Formula & Space group & System & Method & Remark & Result & experiment \\
\hline
Br2NbSe2 & #12 & valence-band holes & r2SCAN + spin-orbit coupling & The undoped crystal's own electrons and holes change the coefficient by 10 μV/K or more up to 10¹⁹ per cm³ at 900 K, and the second set's often at heavier doping and lower temperature too. Those values, of which some even have their sign reversed, hang on the gap, and on giving electrons and holes the same relaxation time. r2SCAN usually makes a gap too narrow. HSE06 gives these bands a gap of 1.73 eV & maximum power factor divided by relaxation time at 300 K 10 ×10¹⁰ W/(m K² s); maximum power factor divided by relaxation time at 600 K 18 ×10¹⁰ W/(m K² s); maximum power factor divided by relaxation time at 900 K 18 ×10¹⁰ W/(m K² s) & - \\
CaO6SnW & #163 & for T = 300 K & r2SCAN meta-GGA & - & cubic force at classical thermal amplitudes (% of harmonic) 15; 100 × τ_4ph⁻¹/τ_total⁻¹ for heat-carrying modes 5; percentage contribution of tunneling to thermal conductivity 7 & - \\
Mg2SnGeP4 & I-4 & - & r2SCAN meta-GGA & - & temperature coefficient of the conduction band edge at 300 K (fixed lattice) -0.29 meV/K; zero-point renormalization of the conduction band minimum at fixed lattice parameters -60 meV; CBM renormalization at 300 K without thermal expansion -115 meV & - \\
Al5As2PSe3 & #25 & for T = 600 K & r2SCAN meta-GGA & - & ω at 50% κph accumulation 54 cm^-1; ω at 90% κph accumulation 135 cm^-1 & - \\
GeSn4Te5 & #79 & valence-band holes & r2SCAN + spin-orbit coupling & The undoped crystal's own electrons and holes change the coefficient by 10 μV/K or more up to 10¹⁹ per cm³ at 600 K and up to 10²⁰ at 900 K, and the second set's often at heavier doping and lower temperature too. Those values hang on the gap, and on giving electrons and holes the same relaxation time. r2SCAN usually makes a gap too narrow. HSE06 gives these bands a gap of 0.35 eV & maximum S²σ/τ at 300 K for abs(S) ≥ 100 μV/K 20 ×10¹⁰ W/(m K² s) & - \\
defect chalcopyrite cadmium indium selenide & - & - & r2SCAN+rVV10 and r2SCAN & signs depend on the cell's orientation & piezoelectric modulus e14 0.23 C/m²; piezoelectric modulus e15 0.02 C/m²; piezoelectric modulus e31 0.02 C/m²; piezoelectric modulus e36 0.27 C/m² & - \\
Ge2AsS2 & C2/m & holes & HSE06 + spin-orbit coupling & - & S at carrier concentration 1e+18 cm⁻³ and T = 600 K 10 uV/K; S at carrier concentration 1e+19 cm⁻³ and T = 600 K 10 uV/K; S at carrier concentration 1e+20 cm⁻³ and T = 600 K 9 uV/K; S at carrier concentration 1e+21 cm⁻³ and T = 600 K 4 uV/K & - \\
Ba(PF6)2 & P1 & - & HSE06 hybrid DFT & - & clamped-ion dielectric permittivity ε(∞) 1.92; index of refraction 1.39; birefringence 0.013; below-gap reflectance 0.026; clamped-ion polarisability 11.1 Å³ per formula unit & - \\
defect chalcopyrite mercury selenogallate & - & valence-band holes & r2SCAN + spin-orbit coupling & - & maximum power factor divided by relaxation time at 300 K 10 ×10¹⁰ W/(m K² s); maximum power factor divided by relaxation time at 600 K 31 ×10¹⁰ W/(m K² s); maximum power factor divided by relaxation time at 900 K 48 ×10¹⁰ W/(m K² s) & - \\
ferroelectric LiTaO3 & R3c & - & HSE06 hybrid DFT & - & clamped-ion dielectric permittivity ε(∞) 4.33; index of refraction 2.08; birefringence 0.002; below-gap reflectance 0.123; clamped-ion polarisability 6.60 Å³ per formula unit & electronic permittivity 4.527 (single crystal, along c, 300 K, polarized infrared reflectivity), refractive index 2.227 (at 488 nm), size of the birefringence 0.002 (at 632.8 nm) \\
CuGeHo & #194 & valence-band holes & r2SCAN + spin-orbit coupling & The undoped crystal's own electrons and holes change the coefficient by 10 μV/K or more up to 10²¹ per cm³ at 300 K, up to 10²¹ at 600 K and up to 10²¹ at 900 K, and the second set's often at heavier doping and lower temperature too. Those values, of which some even have their sign reversed, hang on the overlap, and on giving electrons and holes the same relaxation time. r2SCAN can close a real gap. In the DFT code and without spin-orbit coupling, HSE06 gives these bands no gap & S at carrier concentration 1e+18 cm⁻³ and T = 300 K -13 uV/K; S at carrier concentration 1e+19 cm⁻³ and T = 300 K -13 uV/K; S at carrier concentration 1e+20 cm⁻³ and T = 300 K -13 uV/K; S at carrier concentration 1e+21 cm⁻³ and T = 300 K -9 uV/K & - \\
BaO4Sb2 & #12 & for T = 300 K & r2SCAN+rVV10 & - & median free path ℓ of the phonons that carry heat 13 nm; median group velocity of heat-carrying phonons 1.8 km s⁻¹; median phonon lifetime (heat-carrying modes) 7.1 ps & - \\
MgN2Ti & #166 & electrons in the conduction band & HSE06 + spin-orbit coupling & - & S at carrier concentration 1e+18 cm⁻³ and T = 900 K -660 uV/K; S at carrier concentration 1e+19 cm⁻³ and T = 900 K -466 uV/K; S at carrier concentration 1e+20 cm⁻³ and T = 900 K -272 uV/K; S at carrier concentration 1e+21 cm⁻³ and T = 900 K -108 uV/K & - \\
MgSeO3·2H2O & #14 & - & r2SCAN meta-GGA & without LO-TO splitting & highest phonon wavenumber at q = 0 (without LO–TO splitting) 3608 cm^-1 & - \\
Ga5La3MnO14 & #150 & - & r2SCAN+U & - & NN Ga–O separation 1.80 Å; NN Mn–O separation 1.92 Å; NN La–O separation 2.40 Å & - \\
Ba2Cu2RhF12 & P-1 & - & r2SCAN meta-GGA & - & total magnetic moment per atom 0.00 μB/atom & - \\
BS2Tl & #166 & for T = 300 K & r2SCAN meta-GGA & - & 50% quantile of the κL-weighted phonon frequency distribution for a 100 nm grain size 123 cm^-1; 90% quantile of the κL-weighted phonon frequency distribution for a 100 nm grain size 309 cm^-1 & - \\
lanthanum scandium oxide & #167 & electrons in the conduction band & r2SCAN + spin-orbit coupling & - & S at carrier concentration 1e+18 cm⁻³ and T = 300 K -685 uV/K; S at carrier concentration 1e+19 cm⁻³ and T = 300 K -488 uV/K; S at carrier concentration 1e+20 cm⁻³ and T = 300 K -305 uV/K; S at carrier concentration 1e+21 cm⁻³ and T = 300 K -147 uV/K & - \\
anti-PbCl2-type dirubidium sulfide & - & - & r2SCAN+rVV10 & - & √⟨u_a²⟩ of Rb at 298 K 0.180 Å; u_rms(Rb) along b at 298 K 0.175 Å; rms displacement of Rb along c at 298 K 0.167 Å; √⟨u_a²⟩ of S at 298 K 0.168 Å; u_rms(S) along b at 298 K 0.158 Å; rms displacement of S along c at 298 K 0.155 Å & - \\
Ca4NPSe & #63 & valence-band holes & r2SCAN + spin-orbit coupling & - & S at carrier concentration 1e+18 cm⁻³ and T = 300 K 472 uV/K; S at carrier concentration 1e+19 cm⁻³ and T = 300 K 281 uV/K; S at carrier concentration 1e+20 cm⁻³ and T = 300 K 120 uV/K; S at carrier concentration 1e+21 cm⁻³ and T = 300 K 40 uV/K & - \\
Ag2Ba2F2SSe & #99 & - & HSE06 hybrid DFT & - & clamped-ion dielectric permittivity ε(∞) 4.70; index of refraction 2.17; birefringence 0.241; below-gap reflectance 0.136; clamped-ion polarisability 23.0 Å³ per formula unit & - \\
Cr2H6In3O14Rb & #166 & valence-band holes & HSE06 + spin-orbit coupling & - & maximum power factor divided by relaxation time at 300 K 8.3 ×10¹⁰ W/(m K² s); maximum power factor divided by relaxation time at 600 K 13 ×10¹⁰ W/(m K² s); maximum power factor divided by relaxation time at 900 K 15 ×10¹⁰ W/(m K² s) & - \\
barysilite (MnO21Pb8Si6) & - & - & r2SCAN+U & - & high-frequency edge of the phonon DOS 993 cm^-1; highest LO phonon frequency at Γ 992 cm^-1; phonon band centre 382 cm^-1; Debye temperature from the mean phonon frequency 734 K; largest phonon DOS gap 147 cm^-1; vibrational energy at 0 K 71.1 meV per atom & - \\
P4Sr5 & #64 & valence-band holes & HSE06 + spin-orbit coupling & - & maximum power factor divided by relaxation time at 300 K 7.2 ×10¹⁰ W/(m K² s); maximum power factor divided by relaxation time at 600 K 13 ×10¹⁰ W/(m K² s); maximum power factor divided by relaxation time at 900 K 17 ×10¹⁰ W/(m K² s) & - \\
alpha-tellurium(IV) oxide & #92 & electrons in the conduction band & HSE06 + spin-orbit coupling & - & maximum power factor divided by relaxation time at 300 K 16 ×10¹⁰ W/(m K² s); maximum power factor divided by relaxation time at 600 K 38 ×10¹⁰ W/(m K² s); maximum power factor divided by relaxation time at 900 K 53 ×10¹⁰ W/(m K² s) & - \\
Cd4MgTe5 & #160 & - & r2SCAN+rVV10 & - & mean on-site interatomic force constant (IFC) for Mg 79 N/m; mean on-site interatomic force constant (IFC) for Cd 77 N/m; mean on-site interatomic force constant (IFC) for Te 101 N/m & - \\
CoN2Sr2 & #139 & - & r2SCAN meta-GGA & - & cell volume per atom 18.6 Å^3/atom & - \\
F5Mn3O & #12 & for T = 300 K & r2SCAN+U & - & ω at 50% κph accumulation 69 cm^-1; ω at 90% κph accumulation 188 cm^-1 & - \\
CuIrS4Sn & #74 & - & HSE06 + spin-orbit coupling & - & a-axis electrical conductivity per relaxation time σ/τ of the undoped material at 900 K 0.00051 ×10¹⁸ per Ω m s; intrinsic electrical conductivity in the b direction divided by the relaxation time at 900 K 0.00070 ×10¹⁸ per Ω m s; undoped electrical conductivity over relaxation time along the c axis at 900 K 0.00052 ×10¹⁸ per Ω m s & - \\
alpha-distrontium diphosphate & - & valence-band holes & r2SCAN + spin-orbit coupling & - & S at carrier concentration 1e+18 cm⁻³ and T = 600 K 724 uV/K; S at carrier concentration 1e+19 cm⁻³ and T = 600 K 525 uV/K; S at carrier concentration 1e+20 cm⁻³ and T = 600 K 327 uV/K; S at carrier concentration 1e+21 cm⁻³ and T = 600 K 134 uV/K & - \\
zircon scandium orthovanadate & - & for T = 300 K & r2SCAN meta-GGA & - & lattice thermal conductivity along the a axis 4.0 W m-1 K-1; κ_lat (b axis) 4.0 W m-1 K-1; LTC along the c-axis 3.8 W m-1 K-1 & - \\
AsAu2Ba4P & #10 & for T = 300 K & r2SCAN+rVV10 & - & phonon thermal conductivity (κph) 1.3 W m-1 K-1; monoisotopic lattice thermal conductivity 1.3 W m-1 K-1; κ_lat (grain size 100 nm) 1.1 W m-1 K-1; lattice heat diffusivity 1.2 mm²/s; isochoric volumetric heat capacity 1.12 MJ/(m³ K); heat-capacity-weighted anharmonic linewidth-to-frequency ratio in percent 2.8 & - \\